Calculated properties

DD-PBE0 on HSE06 geometries predicts that a pair made of silicon replacing gallium and a zinc-on-gallium antisite defect (Si$_\text{Ga}$–Zn$_\text{Ga}$) in InGaZnO$_4$ (P2/m) (Ga and Zn ordered in rows, charge +1, spin 1/2, about C1 symmetry, nucleus: O with 1 Zn at 1.97 Å and 3 In at 2.16 to 2.18 Å, 2.88 Å from the atom with the most spin) has a ¹⁷O hyperfine coupling (A$_{xx}$ + A$_{yy}$ + A$_{zz}$)/3 of -4.28 MHz, a ¹⁷O dipolar hyperfine coupling T (A∥ = a$_{iso}$ + 2T) of -6.80 MHz, an electric quadrupole interaction constant eQV_zz/h of O-17 of -0.43 MHz and a spin density integrated over the atom's Voronoi cell of 0.036 electrons.
DD-RSH-CAM predicts that tungsten at an interstitial site (W$_\text{i}$) in ordered Ga$_{0.125}$Al$_{0.875}$N (Cm) (an ordered alloy) (remark: a lower state may be missing; this method missed its lab check on levels) has a zero-phonon line (ZPL) for electron capture at q = +3 of 3.20 eV, a lattice relaxation energy for electron capture by the +3 charge state of 0.72 eV, an average phonon energy ⟨ħω⟩ for electron trapping at a defect of charge +3 of 75 meV, a classical barrier height E$_b$ for radiationless electron capture at defect charge +3 of 2.13 eV, a PL peak position for radiative electron capture by the +3 charge state of 2.48 eV and an emission linewidth at 300 K for electron capture by the +3 charge state of 0.58 eV.
r²SCAN ΔSCF on r²SCAN+rVV10 geometries gives an O atom (in O2; bonded to O, and to C of the surface) of reacted O3 (split into CH3O (with CH3 from the slab, with no bond to the surface) and O2 (on C and Si)) on amorphous SiO$_2$ surface with Si-CH$_3$ species at an areal density of 4.1 nm⁻² (coverage 0.69 per nm²) (remark: its lab check passed, but had no case like this; one small patch, and a learned potential made the glass; other products may be lower; less sure, as electrons probably drifted into a level that the hole pulls down) an O 1s core-electron binding energy (CEBE) from the adsorbate-free substrate's vacuum level on a scale anchored to one measured line of 538.68 eV, an O 1s core-level shift with respect to the substrate line of 1.34 eV and an O 1s final-state shift vs. the substrate line of -0.22 eV.
HSE06 on r²SCAN geometries gives a Ga atom (neighbours O at 1.83, 1.84, 1.89 and 1.92 Å; nearest metal Ga at 2.73 Å; 2.02 Å from the defect) at an O vacancy (charge +1; the missing O was bonded to 1 In and 2 Ga; nearest metals In at 1.7 Å, Ga at 2.0 Å, Ga at 2.0 Å, Ga at 3.6 Å and Ga at 3.8 Å) in amorphous InGaZnO_x (In/Ga/Zn molar ratio 1/2/1) (remark: a learned potential made the glass; this form is never the stable one in HSE06) a s-channel spin population in the atom's projector augmented-wave sphere of 0.003 electrons, an α minus β p-electron population in the atom's PAW sphere of 0.007 electrons and a spin-up minus spin-down d occupation in the atom's PAW sphere of 0.007 electrons.
r²SCAN-D4/SMD//B3LYP-D4 predicts that rupture of the Ge–Si linkage of GeH$_2$(SiH$_3$)-SiH$_3$ (a molecular model of SiGe) on attack by HF together with HCl in water (3 further explicit waters, etchant at 1 mol/L, its parts already together, direct path with no adduct) (remark: this method missed its lab check; ωB97M-V's barriers for Ge and SiGe are far above those from measured etch rates) has a maximum Gibbs energy rise from the reactants or any minimum to a later transition state at 25 °C of 163.7 kJ mol⁻¹ and a log10 of the Eyring rate constant per bond (s⁻¹) at 25 °C and 1 M preassociated etchant of -15.9.
TASK gives a-HfO$_2$/a-In$_3$GaZn$_2$O$_8$ interface with a nearby oxygen vacancy (0.1 Å into the amorphous HfO2 from interface 1, at a site bonded to 2 Hf + 1 Zn) (remark: one site in one model; one charge is only metastable; not converged with the cell's size; a lower structure may be missing; the same calculation in HSE06 missed its lab check) a thermodynamic charge-state transition energy (+2/0) measured from the valence band top of amorphous In$_3$GaZn$_2$O$_8$ of 2.73 eV.
ωB97M-V//ωB97X-D3(BJ) predicts that the product complex of the gas-phase protolysis Rh(CH2CHCH2)3 + HN(CH3)2 → Rh(CH2CHCH2)2(N(CH3)2) + CH3CHCH2 (singlet) (remark: not checked against measurements) has a ΔH(298 K) relative to separated reactants of 44.2 kJ mol⁻¹.
harmonic transition-state theory on r²SCAN+rVV10//rev-vdW-DF2 predicts that the reaction Co(acac)3* + H* → Co(acac)2* + Hacac* on Al/Co-terminated CoAl(110) (Hacac: acetylacetone (enol), acac: acetylacetonate) (remark: the same calculation in rev-vdW-DF2 missed its lab check on barriers; the energy of spin polarization is rev-vdW-DF2's; may be too high, as its change with spin is borrowed; DFT didn't follow the whole path; the slab's lower magnetic state isn't used) has a log10 of the reverse rate constant in s⁻¹ at 300 °C, per site at unit coverages of -4.3.
optB88-vdW//rev-vdW-DF2 predicts that the reaction SiHBr2* → SiHBr* + Br* on Si-terminated C49-TiSi2(021) (axes a < c < b) (remark: the same calculation in rev-vdW-DF2 missed its lab check; the surface itself rearranges; no saddle, as the path falls straight to the products) has an E$_{max}$(proposed path) − E(adsorbed reactant) of 0.13 eV.
r²SCAN+rVV10 gives the reaction Mo(MeCp)(CO)2(NO) → Mo(MeCp)(CO)(NO)* + CO (Mo(MeCp)(CO)2(NO) = dicarbonyl(methylcyclopentadienyl)(nitrosyl)molybdenum) on β-Si$_3$N$_4$(0001) surface terminated with 6.0 OH nm⁻² and 6.0 NH nm⁻² (1.50 nm² cell) (remark: the slab has a lower form) a Bader charge on the reacting O atom in the transition state of -1.48 e, a Bader charge on the reacting Mo atom in the transition state of 1.58 e and a Bader charge on the reacting C atom in the transition state of 1.09 e.
HSE06 on r²SCAN+rVV10 geometries predicts that polar orthorhombic (Pca21) Hf0.5Zr0.5O2 with Ti on 9.38% of the cation sites (stress-free, one quasi-random Zr15Hf14Ti3O64 cell, uniform polarization reversal with the polar and spacer layers swapping roles) (remark: not checked against measurements; may be too low, as this method's own top may lie elsewhere; another path to the same state is lower) has an energy barrier to polarisation reversal, ΔE$_b$ of 17.6 meV per formula unit.
r²SCAN-D4//ωB97X-D3(BJ) predicts that the gas-phase dissociative electron attachment e⁻ + WCl5(NEtMe) → WCl5⁻ + NEtMe (remark: not checked against measurements) has a thermochemical threshold at 0 K of -0.91 eV.
DD-PBE0 gives O-site vacancy in 1:1 In:Ga amorphous oxide (cation atomic ratio) (Fermi level at the conduction band minimum, against ½O2) (remark: a learned potential made the glass; not checked against measurements; some of its traps are shallow in r2SCAN, and may ionise in a larger cell) a σ(E$_f$) over sites, q = 0 of 0.48 eV.
B2GP-PLYP-D3(BJ)//ωB97X-D3(BJ) gives gaseous SbOBr3 (name: tribromooxoantimony) (remark: not checked against measurements) a vertical ionization energy of 10.50 eV, a first adiabatic ionization energy of 9.87 eV, an electron affinity (vertical) of 2.08 eV, an adiabatic electron affinity (EA_a) of 3.18 eV and an anion vertical detachment energy of 3.90 eV.
a collision-limit estimate on ωB97M-V//PBE0-D3(BJ) predicts that the gas-phase reaction Li(C5Me5) → Li + C5Me5 (remark: not checked against measurements) has an upper-bound log10 k(p→∞) at 200 °C, with k in s⁻¹ of -16.1, an upper-bound log10 k(p→∞) at 300 °C, with k in s⁻¹ of -10.1 and an upper-bound log10 k(p→∞) at 400 °C, with k in s⁻¹ of -5.9.
HSE06 ΔSCF on r²SCAN geometries gives a nitrogen-on-gallium antisite defect (N$_\text{Ga}$) in wurtzite GaN (P6$_3$mc) (charge 0, atom: N with 3 N at 1.55 Å, part of the defect) (remark: such values missed their lab check) a binding-energy shift of the N 1s photoemission peak from its position in the defect-free material of 3.79 eV.
LAK on r²SCAN geometries predicts that a Ga atom (neighbours O at 1.84, 1.87 and 1.98 Å; nearest metal Ga at 2.86 Å; 1.95 Å from the defect) with the most spin in its sphere at an O vacancy holding one H (charge 0; as H on metal; the missing O was bonded to 2 Ga and 1 Zn; nearest metals Ga at 1.6 Å, Ga at 2.0 Å, Zn at 2.2 Å, Ga at 3.3 Å and Ga at 3.5 Å) in amorphous Ga-Zn oxide (Ga:Zn = 1:1) (remark: not checked against measurements; a learned potential made the glass; it may ionize in a larger cell; the isotropic part lacks core polarization; this form is never the stable one in HSE06) has an a$_{iso}$ for ⁶⁹Ga of 3845 MHz, a ⁶⁹Ga hyperfine tensor principal component with the smallest absolute value of 3769 MHz, a principal ⁶⁹Ga HFCC (middle in magnitude) of 3770 MHz and a principal ⁶⁹Ga HFCC (largest in magnitude) of 3997 MHz.
HSE06 predicts that an O vacancy holding one H in amorphous In-Ga-Zn oxide (In:Ga:Zn = 4:1:1) (17 sampled sites that can trap electrons, Fermi level at the conduction band minimum) (remark: a learned potential made the glass; not checked against measurements) has a share of sites most stable in charge state +1 of 100 %.
r²SCAN + spin-orbit coupling + a Boltzmann size-effect model gives Ta2N (P-3m1) (averaged over orientations, single crystal with fully diffuse surfaces) (remark: not checked against measurements; its bulk resistivity comes from a calculation that missed its lab check) a thin-film resistivity at 295 K and 5 nm thickness of 31.7 uOhm cm, a thin-film resistivity at 295 K and 10 nm thickness of 26.0 uOhm cm, a thin-film resistivity at 295 K and 20 nm thickness of 23.2 uOhm cm and a thin-film resistivity at 295 K and 50 nm thickness of 21.7 uOhm cm.
RPBE ΔSCF on r²SCAN+rVV10 geometries predicts that a surface Cu atom (bonded to 9 Cu, and to C of the adsorbate; level with the adsorbate-free surface's top heavy atom; one of 3 alike) beside reacted W(CO)6 (split into C5O5W (on Cu) and CO (on Cu)) on clean (111) surface of copper (coverage 1.14 per nm²) (remark: its lab check passed, but had no case like this; other products may be lower) has a Cu 2p3/2 core-level binding energy relative to E$_F$ (calibrated against one experimental peak) of 933.01 eV and a Cu 2p3/2 core-level shift with respect to the substrate line of 0.20 eV.
G₀W₀@r²SCAN + r²SCAN+rVV10 relaxation energies predicts that germanium replacing sulfur (Ge$_\text{S}$) in 2H-WS$_2$ (P6$_3$/mmc) (remark: not converged with the cell's size; not checked against measurements) has a (-/2-) charge transition level above the VBM of 1.16 eV.
detailed balance with unit sticking on r²SCAN+rVV10//rev-vdW-DF2 gives CH$_3$F adsorbed on the Al/Ir termination of IrAl(110) (remark: the same calculation in rev-vdW-DF2 missed its lab check on binding energies) a desorption rate constant at 200 °C, log10(k/s⁻¹) of 11.5, a desorption rate constant at 300 °C, log10(k/s⁻¹) of 12.0 and a desorption rate constant at 400 °C, log10(k/s⁻¹) of 12.3.
HSE06 gives an O vacancy near the interface of monoclinic ZrO$_2$(001) on amorphous SiO$_2$ (5.9 Å into the monoclinic ZrO2 from interface 1, at a site bonded to 3 Zr) (remark: one site in one model; one charge is only metastable; this method missed its lab check) an ε$_{vert}$(-1→-2) − E$_{VBM}$(monoclinic ZrO$_2$) of 5.74 eV, a lattice relaxation energy following the vertical -1 → -2 transition of 0.48 eV, an ε$_{vert}$(-2→-1) − E$_{VBM}$(monoclinic ZrO$_2$) of 4.63 eV, a lattice relaxation energy following the vertical -2 → -1 transition of 0.63 eV and a mass-weighted displacement ΔQ between charge states -1 and -2 of 2.2 amu^½ Å.
ωB97M-V//ωB97X-D3(BJ) predicts that gaseous Ru(MeCp)(dmpd)⁻ (rearranged, anion of: (2,4-dimethylpentadienyl)(methylcyclopentadienyl)ruthenium) (remark: the ion is at best metastable) has a spin multiplicity of the ground state of 2.